| formula | space group | case | theory | remark | result |
|---|---|---|---|---|---|
| monoclinic hafnia | - | N_i defect, total spin moment of 1 μB in the +2 charge state and 0 μB in the +1 charge state | DD-r²SCAN + one-dimensional multiphonon theory with HSE06 coupling | the host also self-traps holes; from an extrapolated curve; such values missed their lab check badly, and real capture can be far faster | direct multiphonon capture cross-section at 300 K (hole capture at charge +1) 1.8e-17 cm² |
| 4H-silicon carbide | - | W_Si defect, Si(k) site, total magnetization 0 μ_B (q = +2) and 1 μ_B (q = +1) | HSE06 + one-dimensional multiphonon theory | other routes probably dominate; such values missed their lab check badly, and real capture can be far faster | direct multiphonon capture cross-section at 300 K (hole capture at charge +1) 1.4e-21 cm²; direct multiphonon capture cross-section at 150 K (hole capture at charge +1) 1.9e-22 cm²; direct multiphonon capture cross-section at 450 K (hole capture at charge +1) 5.2e-21 cm²; direct multiphonon capture coefficient at 300 K (hole capture at charge +1) 1.3e-14 cm³/s; activation energy of the capture cross-section near 300 K (hole capture at charge +1) 0.08 eV |
| gallium(III) nitride (GaN) | - | (F_N + V_Ga) complex, total spin moment of 1 μB in the 0 charge state and 0 μB in the -1 charge state | r²SCAN + one-dimensional multiphonon theory with HSE06 coupling | other routes probably dominate; depends on where the coupling is taken; such values missed their lab check badly, and real capture can be far faster | direct multiphonon capture cross-section at 300 K (electron capture at charge 0) 3.1e-22 cm² |
| β-silicon nitride | P63/m | As_N defect, N site surrounded by 3 Si atoms averaging 1.73 Å away, m_tot(q = +1) = 1 μB, m_tot(q = 0) = 0 μB, q = 0 not in its ground-state configuration | HISS + one-dimensional multiphonon theory with HSE06 coupling | one charge is never the lowest (negative U); other routes probably dominate; such values missed their lab check badly, and real capture can be far faster | direct multiphonon capture cross-section at 300 K (hole capture at charge 0) 1.3e-22 cm² |
| monoclinic IGZO (InGaZnO4) | P2/m | (Ga_Zn + V_O) complex, no cation disorder, O site with first shell of 3 In + 1 Zn at mean distance 2.12 Å, net spin moment 0 μB in charge state +3 and 1 μB in charge state +2 | HSE06 + one-dimensional multiphonon theory | one charge is never the lowest (negative U); the pair isn't bound at some charges; from an extrapolated curve; near or past the s-wave limit, so it only shows fast capture; such values missed their lab check badly, and real capture can be far faster | direct multiphonon capture cross-section at 300 K (electron capture at charge +3) 1e-11 cm²; direct multiphonon capture cross-section at 150 K (electron capture at charge +3) 2.3e-11 cm²; direct multiphonon capture cross-section at 450 K (electron capture at charge +3) 6.3e-12 cm²; direct multiphonon capture coefficient at 300 K (electron capture at charge +3) 0.00024 cm³/s; activation energy of the capture cross-section near 300 K (electron capture at charge +3) -0.03 eV |
| silicon (Si) | - | (Au_Si + Sb_Si) complex, total spin moment of 1 μB in the +1 charge state and 2 μB in the 0 charge state | r²SCAN + one-dimensional multiphonon theory with HSE06 coupling | the spin is unsure; the carrier changes its orbital on the way; from an extrapolated curve; such values missed their lab check badly, and real capture can be far faster | direct multiphonon capture cross-section at 300 K (hole capture at charge 0) 1.3e-14 cm² |